DFT results

When hexagonal manganese bismuth (P6_3/mmc) (spins alternating (10-10) planes) is calculated with RPBE (remark: doubtful: it includes the strain energy of another functional's geometry), the energy difference ΔE with respect to the ferromagnetically initialised state is 178.6 meV per Mn atom.
When Ba2MnHgS4 (P4/mmm) (no spin) is calculated with r2SCAN+rVV10 (remark: doubtful: it includes the strain energy of another functional's geometry), the energy difference ΔE with respect to the ferromagnetically initialised state is 2679 meV per Mn atom.
When NiAs-type manganese antimonide (no spin) is calculated with DFT-PBEsol (remark: doubtful: it includes the strain energy of another functional's geometry), the energy difference ΔE with respect to the ferromagnetically initialised state is 311.1 meV per Mn atom.
We ran AM05 on cubic manganese selenide (F-43m) (spins alternating (111) planes) (remark: doubtful: it includes the strain energy of another functional's geometry) and found that its energy difference ΔE with respect to the ferromagnetically initialised state is -258.7 meV per Mn atom.
We ran DFT-r2SCAN on antiperovskite Mn3PdN (Pm-3m) (no spin) (remark: doubtful: it includes the strain energy of another functional's geometry) and found that its energy difference ΔE with respect to the ferromagnetically initialised state is 1132 meV per Mn atom.
We ran AM05 on Na2Mn2PAs (P4mm) (spins alternating (100) planes) (remark: doubtful: it includes the strain energy of another functional's geometry) and found that its energy difference ΔE with respect to the ferromagnetically initialised state is -131.7 meV per Mn atom.
When tetragonal NaLaMn2O6 (P4/mmm) (no spin) is calculated with DFT-PBE (remark: doubtful: it includes the strain energy of another functional's geometry), the energy difference ΔE with respect to the ferromagnetically initialised state is 942.1 meV per Mn atom.
When hexagonal MnPdGe (P-62m) (no spin) is calculated with revPBE (remark: doubtful: it includes the strain energy of another functional's geometry), the energy difference ΔE with respect to the ferromagnetically initialised state is 1287 meV per Mn atom.
We ran DFT-r2SCAN on LaMnSi (P4/nmm) (spins alternating (110) planes) (remark: doubtful: it includes the strain energy of another functional's geometry) and found that its energy difference ΔE with respect to the ferromagnetically initialised state is -20.39 meV per Mn atom.
When orthorhombic BaSrMn2O5 (Pmc2_1) (no spin) is calculated with revPBE (remark: doubtful: it includes the strain energy of another functional's geometry), the energy difference ΔE with respect to the ferromagnetically initialised state is 1521 meV per Mn atom.
When rhombohedral BiMn2SbO6 (R3) (no spin) is calculated with DFT-PBE, the energy difference ΔE with respect to the ferromagnetically initialised state is 1260 meV per Mn atom.
We ran TPSS on cubic manganese telluride (Fm-3m) (spins alternating (111) planes) (remark: doubtful: it includes the strain energy of another functional's geometry) and found that its energy difference ΔE with respect to the ferromagnetically initialised state is -120.2 meV per Mn atom.
We ran DFT (LDA) on trigonal Mn2Sb2Te5 (P-3m1) (no spin) (remark: doubtful: it includes the strain energy of another functional's geometry) and found that its energy difference ΔE with respect to the ferromagnetically initialised state is 562.6 meV per Mn atom.
When ScMn6Sn6 (P6/mmm) (spins alternating (0001) planes) is calculated with DFT-r2SCAN (remark: doubtful: it includes the strain energy of another functional's geometry), the energy difference ΔE with respect to the ferromagnetically initialised state is 14.49 meV per Mn atom.
When hexagonal strontium manganite (P6_3/mmc) (spins alternating (0001) planes) is calculated with RPBE (remark: doubtful: it includes the strain energy of another functional's geometry), the energy difference ΔE with respect to the ferromagnetically initialised state is -199.3 meV per Mn atom.
We ran DFT-r2SCAN on cubic LiMn2Te4 (Fd-3m) (no spin) (remark: doubtful: it includes the strain energy of another functional's geometry) and found that its energy difference ΔE with respect to the ferromagnetically initialised state is 2134 meV per Mn atom.
We ran DFT (LDA) on orthorhombic Mn2HgS3 (Imm2) (no spin) (remark: doubtful: it includes the strain energy of another functional's geometry) and found that its energy difference ΔE with respect to the ferromagnetically initialised state is -341.6 meV per Mn atom.
We ran DFT-PBE on monoclinic manganese tungstate (P2/c) (no spin) (remark: doubtful: it includes the strain energy of another functional's geometry) and found that its energy difference ΔE with respect to the ferromagnetically initialised state is 1766 meV per Mn atom.
We ran AM05 on rhombohedral Zr3Mn3Bi2 (R32) (no spin) (remark: doubtful: it includes the strain energy of another functional's geometry) and found that its energy difference ΔE with respect to the ferromagnetically initialised state is 117.0 meV per Mn atom.
We ran vdW-DF on hexagonal Mn6GaSn (P-6m2) (spins alternating (0001) planes) (remark: doubtful: it includes the strain energy of another functional's geometry) and found that its energy difference ΔE with respect to the ferromagnetically initialised state is -95.78 meV per Mn atom.
We ran DFT-PBE on hexagonal barium manganite (P6_3mc) (spins alternating (0001) planes) (remark: doubtful: it includes the strain energy of another functional's geometry) and found that its energy difference ΔE with respect to the ferromagnetically initialised state is -177.2 meV per Mn atom.
When rhombohedral ordered MnSe0.5Te0.5 (R3m) (spins alternating (0001) planes) is calculated with DFT-PBE (remark: doubtful: it includes the strain energy of another functional's geometry), the energy difference ΔE with respect to the ferromagnetically initialised state is -177.4 meV per Mn atom.
When tetragonal dimanganese antimonide (P4/nmm) (spins alternating (110) planes) is calculated with DFT-r2SCAN (remark: doubtful: it includes the strain energy of another functional's geometry), the energy difference ΔE with respect to the ferromagnetically initialised state is -87.69 meV per Mn atom.
When monoclinic MnSbS2Br (C2/m) (no spin) is calculated with DFT-PBE (remark: doubtful: it includes the strain energy of another functional's geometry), the energy difference ΔE with respect to the ferromagnetically initialised state is 1360 meV per Mn atom.
We ran DFT-PBE on hexagonal Mn3Sn (P6_3/mmc) (no spin) (remark: doubtful: it includes the strain energy of another functional's geometry) and found that its energy difference ΔE with respect to the ferromagnetically initialised state is 269.2 meV per Mn atom.
We ran DFT-r2SCAN on hexagonal ThMn2 (P6_3/mmc) (no spin) (remark: doubtful: it includes the strain energy of another functional's geometry) and found that its energy difference ΔE with respect to the ferromagnetically initialised state is 518.3 meV per Mn atom.
When BaMn2As2 (I4/mmm) (spins alternating (100) planes) is calculated with AM05 (remark: doubtful: it includes the strain energy of another functional's geometry), the energy difference ΔE with respect to the ferromagnetically initialised state is -154.8 meV per Mn atom.
We ran LDA+U on Sr2Mn2O5 (Pbam) (no spin) (remark: doubtful: it includes the strain energy of another functional's geometry) and found that its energy difference ΔE with respect to the ferromagnetically initialised state is 3091 meV per Mn atom.
When Mn3GaN (Pm-3m) (no spin) is calculated with DFT (LDA) (remark: doubtful: it includes the strain energy of another functional's geometry), the energy difference ΔE with respect to the ferromagnetically initialised state is 98.31 meV per Mn atom.
We ran WC on orthorhombic manganese sulfate (Cmcm) (spins alternating (001) planes) (remark: doubtful: it includes the strain energy of another functional's geometry) and found that its energy difference ΔE with respect to the ferromagnetically initialised state is -23.81 meV per Mn atom.
We ran DFT-PBE on MgMn6Sn6 (P6/mmm) (no spin) (remark: doubtful: it includes the strain energy of another functional's geometry) and found that its energy difference ΔE with respect to the ferromagnetically initialised state is 471.1 meV per Mn atom.
We ran r2SCAN+rVV10 on CaMn2Pb2 (I4/mmm) (spins alternating (110) planes) (remark: doubtful: it includes the strain energy of another functional's geometry) and found that its energy difference ΔE with respect to the ferromagnetically initialised state is -2.62 meV per Mn atom.